{"compound": "a-HfO2 with a surface OH coverage of 6.7 per nm²", "system": "GaCl3 adsorbed on a full inhibitor layer of aniline (bound by aniline + OH* → C6H6N* + H2O; 4.2 per nm²), less one molecule per cell,, 1.19 nm² periodic slab, gas held at 10 Pa", "method": "transition-state theory on ωB97M-V//r2SCAN+rVV10", "remark": "not checked against measurements; one patch of a glass that a learned potential made; with estimated vibrations", "log10 of the equilibrium fractional coverage by the intact molecule, ignoring reactions (250 °C)": -2.4}